germanium (Ge), H<sub>i</sub>–O<sub>i</sub> center, at the measured lattice, charge +1, C2 symmetry, atom: the defect's O, with 1 H and 2 Ge as neighbours; r²SCAN; highest single-atom vibrational wavenumber with all other atoms frozen: 912 cm-1; ν̃_E (intermediate-stiffness axis, all other atoms fixed): 663 cm-1; Einstein-oscillator wavenumber ν̃_E for one atom vibrating along its axis of smallest force constant in an otherwise rigid lattice: 111 cm-1
amorphous indium-gallium oxide (1:2 In:Ga), In atom (bonded to 6 O; 3.93 Å from the defect) at an O vacancy (charge 0; the missing O was bonded to 1 In and 2 Ga; nearest metals Ga at 1.6 Å, Ga at 1.7 Å, In at 2.2 Å, In at 3.3 Å and Ga at 3.5 Å); r²SCAN (remark: not checked against measurements; a learned potential made the glass; with the core hole its sign may differ); initial-state In 1s core-level shift (CLS) from the mean In binding energy in the defect-free film: -0.53 eV; initial-state In 1s core-level binding energy shift relative to the same atom in the defect-free structure: -0.03 eV
In-substituted 3C-SiC (F-43m, 1.56% of the Si sublattice, dopant concentration 7.6×10²⁰ cm⁻³), periodic array of neutral dopants, at the undoped r2SCAN lattice, no spin-orbit coupling; TASK on r2SCAN geometries (remark: not checked against measurements; its carriers are neither clearly free nor bound; the valence band edge is ill-defined); calculated mean energy of the minority-spin in-gap impurity band above the valence band maximum: 0.16 eV; calculated bottom of the dopant-induced minority-spin band in the bandgap, referenced to the top of the valence band: 0.02 eV; calculated top of the minority-spin in-gap impurity band relative to the VBM: 0.26 eV; filling fraction of the minority-spin dopant-induced band in the bandgap: 54 %; percentage indium character of the dopant-induced in-gap band in the minority spin channel: 12 %; degree of localisation of the minority-spin in-gap impurity band on the atoms neighbouring In: 28 %
zinc-blende GaN co-doped with 4.17% Be on the cation sublattice and 4.17% O on the anion sublattice, stress-free, one quasi-random Ga46Be2N46O2 cell; HSE06 on r2SCAN+rVV10 geometries (remark: this method missed its lab check); calculated band gap (counting any defect levels): 3.12 eV
electron-attachment-induced cleavage of vapor-phase InH<sub>3</sub>(CO) into neutral InH<sub>2</sub>(CO) and the atomic hydrogen anion; CCSD(T)//ωB97X-D3(BJ) (remark: not checked against measurements); minimum energy thermochemically required for the reaction at 0 K: 2.37 eV
bare (0001) face of ruthenium, reaction MoCl5 → MoCl5* (between the inhibitors) at a full inhibitor layer of ethanol (bound by EtOH → C2H5O* + ½ H2; 5.7 per nm²), 1.57 nm² cell; r2SCAN+rVV10 (remark: not checked against measurements; the inhibitors move aside, over an unknown barrier); reaction energy before product desorption, relative to the separated reactants: -3.09 eV
wurtzite-phase Ga<sub>0.67</sub>Sc<sub>0.33</sub>N (0001) layer between two grounded N-terminated WN (0001) contacts, 8 cation planes thick, ordered alloy with zigzag chains of the rarer cation, NiAs-type WN strained to fit the film, abrupt single-domain model, planes counted from the interface that the polarization points away from; r2SCAN+rVV10 (remark: not checked against measurements; an electrode reconstructed); out-of-plane polar cation–anion displacement in cation layer 7: 0.56 angstrom; out-of-plane polar cation–anion displacement in cation layer 8: 0.61 angstrom
reaction SiF<sub>3</sub>-OSi(OH)<sub>3</sub> + HF + CH3COOH (aq, Si-O cleavage, SiO<sub>2</sub> cluster model), 3 further explicit waters, etchant at 1 mol/L, its parts already together, associative path; PBE0-D3(BJ)/SMD//B3LYP-D4 (remark: this method missed its lab check); relative Gibbs energy of the pre-reactive complex (25 °C, separated reactants as zero): 10.1 kJ mol⁻¹; free energy of TS1 (Si–F formation with H transfer) relative to the isolated reactants at 25 °C: 27.6 kJ mol⁻¹; G<sub>rel</sub> of the 1st intermediate (adduct, T = 25 °C, referenced to separated reactants): -2.2 kJ mol⁻¹; Gibbs energy of the Si–O bond-forming transition state (TS2) at 25 °C measured from the reactants at infinite separation: 21.7 kJ mol⁻¹; ΔG(IM2) relative to isolated reactants (adduct, T = 25 °C): 7.7 kJ mol⁻¹; ΔG(TS3, H transfer) vs. separated reactants at 25 °C: 12.3 kJ mol⁻¹
solid Ga(PMe3)ClH2, molecular crystal, space group P21, 2 formula units per primitive cell; r2SCAN+rVV10//rev-vdW-DF2 (remark: the same calculation in rev-vdW-DF2 missed its lab check on differences between like compounds; melting and decomposition are ignored); log10 of the vapor pressure in Pa at 25 °C: -0.6; log10 of the vapor pressure in Pa at 75 °C: 1.6; log10 of the vapor pressure in Pa at 125 °C: 3.3; sublimation temperature at 1 Torr vapor pressure: 362 K
zinc-blende aluminum phosphide, point defect Cl<sub>i</sub>; r2SCAN with HSE06 band edges (remark: a lower state may be missing); highest stable charge state: 1 e; minimum stable charge q<sub>min</sub>: -1 e
wurtzite ZnO co-doped with Li (16.7% of cation sites) and Al (16.7% of cation sites), stress-free, one quasi-random Zn32Li8Al8O48 cell; r2SCAN+rVV10 (remark: this method missed its lab check); high-frequency dielectric constant perpendicular to the c axis: 3.70; high-frequency dielectric constant parallel to the c axis: 3.79
Nb at the Σ11 (332)[1-10] symmetric tilt grain boundary in bcc Mo, one solute atom per 0.93 nm²; r²SCAN (remark: only its sign was checked against measurements); Rice-Wang ΔW<sub>sep</sub> per solute, no solute migration to a better surface site after cleavage (< 0 embrittling): 0.14 eV; change in work of separation per unit area (solute left in its as-cleaved position): 0.02 J/m2
loss of one Cl atom from adsorbed ZnCl<sub>2</sub> to the Co(0001) surface, leaving ZnCl* and Cl*; optB88-vdW//rev-vdW-DF2 (remark: the same calculation in rev-vdW-DF2 missed its lab check; the saddle is mainly another motion than the bond's breaking; further bonds break past the saddle); E<sub>TS</sub> − E<sub>IS</sub>, with the adsorbed reactant as initial state: 0.02 eV; transition-state energy referenced to the vapour-phase reactant: -1.57 eV
an isolated pair of neutral P and Sb atoms, lowest electronic state found, relative to the separate atoms; scalar-relativistic CCSD(T) (remark: not checked against measurements); pair interaction energy at an interatomic distance of 1.3 Å: 37.02 eV; pair interaction energy at an interatomic distance of 1.4 Å: 23.67 eV; pair interaction energy at an interatomic distance of 1.5 Å: 14.21 eV; pair interaction energy at an interatomic distance of 1.6 Å: 7.607 eV; pair interaction energy at an interatomic distance of 1.8 Å: 0.190 eV; pair interaction energy at an interatomic distance of 2 Å: -2.703 eV
freestanding Hf<sub>0.5</sub>Zr<sub>0.5</sub>O<sub>2</sub> membrane with (110) faces and 5 cation layers, derived from the monoclinic P21/c polymorph, Hf and Zr in alternate planes, bare; one-shot HSE06 on r2SCAN+rVV10 orbitals and geometries (remark: this method missed its lab check; the k-mesh can miss a band edge); depth of the bulk valence band maximum below the higher of the two surface vacuum levels: 6.99 eV; bulk-referenced ionization potential on the side with the lower vacuum level: 6.89 eV
O_i in W(001)/o-Hf<sub>0.5</sub>Zr<sub>0.5</sub>O<sub>2</sub>/W(001), 1.6 Å from the electrode's outer plane at interface 2, 7.5×10¹³ per cm²; r²SCAN (remark: one site in one model; only its sign was checked against measurements); ΔSBH for electrons (positive = increase in effective work function): 0.00 eV
Pd cluster of 2 atoms on the Si(111) surface, each top Si site bearing a single CH<sub>3</sub>, lowest form found, unreacted with the surface; rev-vdW-DF2 (remark: the same calculation in r2SCAN+rVV10 missed its lab check; may include a change of the surface itself; an atom lies within the surface; includes the cost of raising sunken adatoms to the surface; a much lower form may have been missed; rests on an intact structure that is metastable against reacting with the surface; a lower structure may have been missed; the heaped form may be barely stable, or a saddle); binding energy per atom relative to isolated adatoms (positive = bound): -1.48 eV; energy required to detach a single atom from the cluster onto the bare surface as an isolated adatom: -2.96 eV
surface scission of the Al–CH<sub>3</sub>CH(CH<sub>2</sub>)CH<sub>3</sub> bond, Al(CH<sub>3</sub>CH(CH<sub>2</sub>)CH<sub>3</sub>)* → Al* + CH<sub>3</sub>CH(CH<sub>2</sub>)CH<sub>3</sub>*, on IrAl(110) with mixed Al/Ir termination; rev-vdW-DF2 (remark: this method missed its lab check; a much lower path may exist); E<sub>TS</sub> − E<sub>IS</sub>, with the adsorbed reactant as initial state: 1.55 eV
neutral Na atom interacting with a neutral Pb atom in vacuum, lowest electronic state found, relative to the separate atoms; scalar-relativistic Hartree-Fock (remark: not checked against measurements; lacks spin-orbit coupling, which matters here); pair interaction energy at an interatomic distance of 2.6 Å: -0.450 eV
amorphous Al2O3 with 7.2 OH per nm², I atom (bonded to Si; accepting an H bond from O) of intact adsorbed SiH2I2, coverage 0.90 per nm²; r2SCAN ΔSCF on r2SCAN+rVV10 geometries (remark: not checked against measurements; one small patch, and a learned potential made the glass; the surface is metastable, as it has a lower form; partly dissociated, with a bond stretched by over 18%; a bond of the surface opens); ΔBE(I 3d5/2) vs. I bonded to Si in SiH<sub>2</sub>I<sub>2</sub>(g): -1.18 eV; initial-state contribution to the I 3d5/2 core-level shift relative to I bonded to Si in gas-phase SiH<sub>2</sub>I<sub>2</sub>: -0.38 eV; final-state relaxation contribution to the I 3d5/2 chemical shift from iodine bonded to silicon in the free SiH<sub>2</sub>I<sub>2</sub> molecule: -0.80 eV
HN(CH3)2 adsorbed on Si-terminated HfSi(210) (axes b < c < a); detailed balance with unit sticking on optB88-vdW//rev-vdW-DF2 (remark: the same calculation in rev-vdW-DF2 missed its lab check on binding energies); log10 of the desorption rate constant in s⁻¹ at 200 °C: 0.8; log10 of the desorption rate constant in s⁻¹ at 300 °C: 3.6; log10 of the desorption rate constant in s⁻¹ at 400 °C: 5.4
non-crystalline InGaZnO<sub>4</sub>, O atom (bonded to 3 In and 1 Zn; 2.83 Å from the defect) at an O vacancy holding one H (charge +1; as H on metal; the missing O was bonded to 2 In and 2 Zn; nearest metals Zn at 1.9 Å, In at 2.0 Å, In at 2.4 Å, Zn at 2.5 Å and Zn at 3.8 Å); HSE06 on r2SCAN geometries (remark: such values missed their lab check; a learned potential made the glass; the sign means little, as η is near 1); electric quadrupole coupling constant C_Q of the O-17 nucleus: 3.11 MHz
a free-standing (100) film of 3 cation layers cut from brookite (Pbca) TiO2, indexed on a 9.2 × 5.4 × 5.1 Å cell, bare; r2SCAN+rVV10 (remark: not checked against measurements; the k-mesh can miss a band edge); χ (from bulk CBM, face with higher E<sub>vac</sub>): 5.48 eV; electron affinity (EA) based on the bulk conduction band edge, on the side where the vacuum level is lower: 5.30 eV
Pca2_1 ZrO<sub>2</sub> (101) slab in vacuum (8 cation layers), polar axis c, with 1 × (NH2⁻ added on the positive face and H⁺ added on the negative face) per 37 Å² cell; one-shot HSE06 on r2SCAN+rVV10 orbitals and geometries (remark: not checked against measurements); surface energy σ (mean of both faces, relative to the crystal and free NH3 at 0 K): 1.30 J/m2; ΔE vs. bulk m-phase (P21/c) and free NH<sub>3</sub> at 0 K: 439.4 meV per cation; total energy of the corresponding bulk phase relative to the bulk m-phase (P21/c): 62.4 meV per cation; energy of reaction of the pristine film with NH<sub>3</sub>, per charge pair formed on its faces (negative if exothermic): -2.208 eV
amorphous indium-zinc oxide (1:1 In:Zn), O atom (bonded to 4 In; 2.98 Å from the defect) at an O vacancy (charge 0; the missing O was bonded to 2 In and 1 Zn; nearest metals In at 1.7 Å, Zn at 1.7 Å, In at 1.8 Å, Zn at 3.4 Å and Zn at 3.5 Å); LAK on r2SCAN geometries (remark: such values missed their lab check; a learned potential made the glass); electric quadrupole coupling constant C_Q of the O-17 nucleus: -0.54 MHz
gas-phase reaction AlHBr2 → AlBr + HBr; RPBE//PBE0-D3(BJ) (remark: the same calculation in ωB97M-V missed its lab check); heat of reaction, ΔH, at 298 K: 184.9 kJ mol⁻¹
RuO<sub>2</sub>/o-HfO<sub>2</sub>/RuO<sub>2</sub> stack in short circuit ((001)-oriented Pca2_1 film, O-terminated (100) electrodes), 8 cation planes thick, rutile RuO2 strained to fit the film, abrupt single-domain model, polarization counted from cubic fluorite; PBEsol with a finer k-mesh on r2SCAN+rVV10 geometries (remark: the same calculation in HSE06 missed its lab check; an electrode reconstructed; sensitive to spin); electron barrier height for polarization directed away from the interface: 3.55 eV; electron SBH at the interface on the head side of the polarization vector: 2.01 eV; hole barrier Φ<sub>h</sub> at the interface with negative bound polarization charge: 0.79 eV; hole Schottky barrier height with polarization pointing toward the interface: 2.34 eV
amorphous indium-zinc oxide (2:1 In:Zn), In atom (bonded to 5 O at 2.04 to 2.23 Å), defect-free, quenched sample 1; r²SCAN (remark: such values missed their lab check, which had only other elements; a learned potential made the glass; the sign means little, as η is near 1); ¹¹⁵In quadrupolar coupling constant C_Q: -253 MHz; η<sub>Q</sub>: 0.95
H<sub>2</sub>O on H-terminated Si<sub>0.5</sub>Ge<sub>0.5</sub>(100)-(2×1), with one H per dimer atom, coverage 0.82 per nm², intact; HSE06-D3//r2SCAN+rVV10 (remark: not checked against measurements; one random arrangement of the alloy); electronic adsorption energy ΔE<sub>ads</sub>, exothermic negative: -0.24 eV
*Ti(NH<sub>2</sub>)I<sub>3</sub> + *H → *Ti(NH<sub>2</sub>)I<sub>2</sub> + *HI on the mixed N/Ti-terminated TiN(100) surface; harmonic transition-state theory on rev-vdW-DF2 (remark: this method missed its lab check on barriers; only an estimate, as no saddle converged); log10 of the forward rate constant in s⁻¹ at 200 °C, per site at unit coverages: -6.2; log10 of the forward rate constant in s⁻¹ at 300 °C, per site at unit coverages: -2.8; log10 of the forward rate constant in s⁻¹ at 400 °C, per site at unit coverages: -0.4; log10(k<sub>rev</sub>/s⁻¹) at 300 °C, per site at unit coverages: 12.5
interstitial H in amorphous In-Ga-Zn oxide (In:Ga:Zn = 1:1:2), 162-atom sample no. 6, Fermi level at the conduction band minimum, against ½H2; HSE06 (relaxed in HSE06) (remark: a learned potential made the glass; the activation energy is too high, to judge by measurements); sum of the lowest formation energy and the long-range migration barrier, charge +1: 0.30 eV
gas-phase ion-pair formation e⁻ + Ta(vinyl)Cl4 → Ta(vinyl)Cl3⁺ + Cl⁻ + e⁻; PBE0-D3(BJ)//ωB97X-D3(BJ) (remark: not checked against measurements); minimum energy thermochemically required for the reaction at 0 K: 7.00 eV